First-principles data

r2SCAN+rVV10 run on AgCuHgSnTe4 (space group I-4), (112) facet finished: surface energy = 0.4 J/m2
fully quasi-harmonic phonons in HSE06 (with r2SCAN's k-mesh correction) run on AlSi2ON3 (space group P2_1/m) finished: mean linear thermal expansion at 300 K in the full quasi-harmonic approximation by HSE06 = 1.1 10⁻⁶/K; vs experimental value: AlSi2ON3 (β-sialon, P63/m): linear thermal expansion coefficient = 3 10⁻⁶/K (ceramic)
r2SCAN run on AlOF (space group P-6m2) finished: electronic permittivity by r2SCAN = 2.42
r2SCAN+U run on Mg4VO5 (space group R-3m) finished: largest atomic moment = 2.17 μB, lead of parallel spins over the best other order = -284 meV per magnetic atom
r2SCAN+rVV10 run on LiMoO3 (space group R3c) finished: density = 4.94 g/cm³, energy above competing phases = 54 meV/atom, cohesive energy = 5.46 eV/atom, states at Fermi level = 0.29 per eV per atom
r2SCAN run on CuB4S5 (space group C2/m) finished: volume = 15 Å³/atom
r2SCAN run on BeBON (space group R3m) finished: density = 3.26 g/cm³, energy above competing phases = 150 meV/atom, cohesive energy = 6.43 eV/atom
linear response in r2SCAN run on Nb4As3N (space group P6_3/mmc), spin-orbit: if heavy finished: electron-phonon coupling λ = 0.47
HSE06 run on LiCdInP2 (space group P-4m2) finished: assured complexity factor of the holes in HSE06 = 1.7, assured density-of-states mass of the holes in HSE06 = 0.58 mₑ, complexity factor of the electrons in HSE06 = 0.9, electron mass in HSE06, in the lightest direction = 0.10 mₑ, electron mass in HSE06, in the heaviest direction = 0.11 mₑ, least vertical distance from the electrons' band to the next, near its edge, in HSE06 = 0.67 eV
r2SCAN run on Cs2WO3(TeO3) (space group Pnma), (013) facet finished: surface energy = 0.2 J/m2
r2SCAN run on ScGa2Ge (space group P4/mmm), (111) facet finished: surface energy = 0.7 J/m2
r2SCAN run on YSc5N6 (space group C2/m) finished: lattice thermal conductivity along a at 300 K by the Boltzmann equation in r2SCAN = 14.40 W/(m K), lattice thermal conductivity along b at 300 K by the Boltzmann equation in r2SCAN = 13.89 W/(m K), lattice thermal conductivity along c at 300 K by the Boltzmann equation in r2SCAN = 14.84 W/(m K), free path beyond which half of the heat is carried at 300 K by the Boltzmann equation in r2SCAN = 65.2 nm, mean lattice thermal conductivity with one isotope of each element at 300 K by the Boltzmann equation in r2SCAN = 14.36 W/(m K), share of the heat-carrying phonons' scattering that is by four-phonon collisions at 300 K by the Boltzmann equation in r2SCAN = 6.0 %
r2SCAN run on FeCoSi2 (space group P2_1) finished: net moment = 0.3 μB/atom
HSE06 run on Ca2PbSiO4I2 (space group P-1) finished: computed least direct gap = 4.72 eV, computed band gap with spin-orbit coupling = 3.96 eV
r2SCAN run on CsKPdC2 (space group C2/m) finished: net moment = 0.0 μB/atom
HSE06 run on NdGaO3 (space group Pnma) (remark: 4f moments left out) finished: net moment = 0.0 μB/atom
HSE06 run on Y2WO6 (space group P2/c) finished: computed least direct gap = 4.89 eV
strained cells' levels (r2SCAN, without spin-orbit coupling) run on Ag2ZnGeTe4 (space group Pc) finished: electrons' deformation potential = 5.2 eV
HSE06 run on NiAs-type BeSe finished: computed least direct gap = 3.30 eV; vs experimental value: BeSe (zincblende, F-43m): smallest direct gap = 5.5 eV (direct gap at zone centre)
Boltzmann equation in r2SCAN run on LaNdAl2O6 (space group R32), temperature: 300 finished: mean lattice thermal conductivity at 300 K by the Boltzmann equation in r2SCAN = 6.92 W/(m K), lattice thermal conductivity in r2SCAN at 300 K in the worst direction = 6.20 W/(m K), ratio of the best direction's lattice thermal conductivity to the worst's at 300 K by the Boltzmann equation in r2SCAN = 1.37, mean width of the phonons, as a share of their frequency, at 300 K by the Boltzmann equation in r2SCAN = 2.30 %, share of the lattice thermal conductivity that is tunnelling between modes at 300 K by the Boltzmann equation in r2SCAN = 10.00 %
r2SCAN run on La2Pd15Au2 (space group R-3m), (12-32) facet finished: surface energy = 1.4 J/m2
G₀W₀@r2SCAN run on HgIn (space group R-3m) finished: lifetime of electrons at 2 eV by G0W0 = 13.0 fs, inelastic mean free path of electrons at 2 eV by G0W0 = 20.0 nm, inelastic mean free path of electrons at 5 eV by G0W0 = 3.8 nm, lifetime of holes at 2 eV by G0W0 = 10.1 fs, inelastic mean free path of holes at 2 eV by G0W0 = 13.4 nm
HSE06 run on KNbSe2 (space group P6_3/mmc) finished: computed least direct gap = 1.43 eV
HSE06 run on ZnBe2S3 (space group Cmc2_1) finished: net moment = 0.0 μB/atom
r2SCAN+rVV10 run on In4SbTe3 (space group Pm-3m) finished: volume = 29 Å³/atom
r2SCAN run on CaHf2O5 (space group P21/c) finished: computed band gap = 4.3 eV
r2SCAN run on InSi2P (space group Pmn2_1) finished: electronic permittivity = 11.05
HSE06 run on ZnBeO2 (space group Pna2_1) finished: computed band gap = 4.7 eV
derived from AMSET without the carriers' screening of phonons (r2SCAN's bands fitted to HSE06's, with spin-orbit coupling), and from the phonons' Boltzmann equation (r2SCAN) run on CuGaSnTe4 (space group I-4), temperature: 300 finished: peak figure of merit with electrons at 600 K for the lattice scaled from 300 K = 0.51
r2SCAN run on Sc4AsS3 (space group I4/mmm) finished: net moment = 0.0 μB/atom
r2SCAN+rVV10 run on TlBi (space group P3m1) finished: volume = 31 Å³/atom
r2SCAN+U run on FeNbO4 (space group P2_12_12) finished: bulk modulus = 198 GPa